Computed values

Crystal; Functional; Remark; Result
TaSi₂ on CdZnTe₂ (110); r2SCAN; -; interface energy 1.64 J/m²
amorphous Ta₀.₇Hf₀.₃O₂.₃₅ on a 4H-SiC substrate; r2SCAN; a learned potential made the glass; "insulator density 7.26 g/cm³; insulator's optical permittivity 3.92"
TaSe₂/monolayer SnO junction; r2SCAN+rVV10 with HSE06 band edges; this method failed a lab check: a barrier's change between two contacts, against spectra; "electron barrier 3.03 eV; hole barrier 0.960 eV"
film of Fm-3m HfO₂ (111) on I4₁/amd YVO₄ (100); r2SCAN+rVV10; -; "work of separation 1.38 J/m²; shortest distance across 2.10 Å; interface dipole -0.387 eV"